rVV10 gives V substituting for Hf (site 5 of 5) in Hf5Se7Te3 (space group P3m1) (1 in 15) an energy of substitution of 1.87 eV.

SCAN+rVV10 predicts that the (100) facet of Al₂ZnW (space group I4̄m2) (film thickness 3.7 Å) has an electron work function of 4.11 eV.

HSE06+D3(BJ) predicts that an arsenic-on-selenium substitution (next to 1 Mo and 2 Nb) in Mo₃NbS₆Se₂ (space group Pm) (substituted fraction x = 1/4) has a DOS within ~0.4 eV of EF of 0.179 states/eV per atom.

LDA predicts that the (112̄0) facet of TiZr₂N (space group P6₃/mmc) (film thickness 7.9 Å) (remark: doubtful: it includes the strain energy of another functional's geometry) has a γ_surf of 2.14 J/m2.

r²SCAN predicts that W₂Zr (space group P6₃/mmc) has a DOS within ~0.4 eV of EF of 0.521 states/eV per atom.

HSE06 gives the (010) facet of GaScN₂ (space group Cm) (film thickness 5.1 Å) a mean distance to the closest neighbouring atom of 1.918 angstrom, a z_max − z_min of the slab's atomic positions of 3.506 angstrom and a smallest interatomic separation of 1.808 angstrom.

rev-vdW-DF2 gives a 2D slab of Sn₅Ge₃O₈ (space group Pmm2) (thickness 1 layer) an electron affinity χ of 3.42 eV.

r²SCAN gives a 2D slab of Ti₂ZrHfS₈ (space group C2/m) (thickness 1 layer) an electron affinity χ of 5.67 eV.

r²SCAN gives a neutral vacancy on the aluminum sublattice in AlHf₂Si₂ (space group Immm) (supercell size: 30 atoms) a DOS within ~0.4 eV of EF of 0.331 states/eV per atom.

r²SCAN predicts that the (110) facet of AlNbC (space group P4/nmm) (film thickness 4.4 Å) has a γ_surf of 1.33 J/m2.

HSE06 gives trirutile NiSb₂O₆ a net spin moment of 0.22 μ_B/atom.

MGGAC gives a (010) film of Ga2PSb (about 7 Å thick ({11-20} on the underlying hexagonal axes)) (remark: doubtful) a DOS within ~0.2 eV of EF of 0.366 states/eV per atom.

PBEsol gives a neutral vacancy on the sodium sublattice in HfAg₃NaS₄ (space group P4̄3m) (36-atom supercell, referenced to the pure elements) an energy of formation of 2.78 eV.

HSE06 predicts that the (112̄0) facet of Y₃N₂ (space group R3̄m) (film thickness 6.9 Å) (remark: doubtful: it includes the strain energy of another functional's geometry) has a γ_surf of 1.33 J/m2.

r²SCAN predicts that the (110) facet of Mo₅WNb₄ (space group P4/mmm) (film thickness 4.5 Å) has an electron work function of 4.43 eV.

r²SCAN gives the (001) facet of IrLaO₄ (space group P2₁/c) (film thickness 3.7 Å) an electron affinity χ of 3.85 eV.

PET-OMAD-S (machine-learned potential) gives Hg₂Zn₂BeTe₅ (space group Pm) a shear sound speed (polycrystalline) of 1.637 km/s and a Debye temperature from elastic constants of 177.3 K.

HSE06 predicts that a neutral S vacancy (next to 3 In and 1 Sn) in MnSnIn4S8 (space group R3m) (28-atom cell) (remark: not the ground state; doubtful: the run may have ended in a false, metastable or unconverged electronic or spin state) has a DOS within ~0.4 eV of EF of 0.124 states/eV per atom, a spin polarisation in the vicinity of the Fermi level of -6.36 % and a cell spin magnetic moment of 7.784 μB.

PBEsol predicts that the (100) facet of perovskite NbCaO₃ (film thickness 5.6 Å) has an electron work function of 2.88 eV.

HSE12 predicts that Cd₄ZnSeSTe₃ (space group Cm) has a calculated band gap Eg of 1.45 eV.

r²SCAN predicts that InGaWO6 (space group P-421m) has an a of 4.690 angstrom and a lattice constant c of 9.255 angstrom.

PBEsol+DMFT gives a neutral vacancy on the magnesium sublattice in Mn₂MgTe₄ (space group I4₁/amd) (supercell size: 28 atoms) a maximum long-time d-shell magnetic moment in the paramagnetic phase of 3.932 μB and a maximum instantaneous local moment of a d shell of 4.039 μB.

HSE06 predicts that the (100) facet of AlGa₃Ca (space group I4mm) (film thickness 8.6 Å) (remark: doubtful) has a DOS within ~0.2 eV of EF of 0.344 states/eV per atom.

r²SCAN predicts that a neutral vacancy on the rubidium sublattice (12-fold site) in Be₂NaRb₃F₈ (space group P3̄m1) (supercell size: 28 atoms) has a cell spin magnetic moment of 1 μB and a maximum local spin moment of 0.185 μB.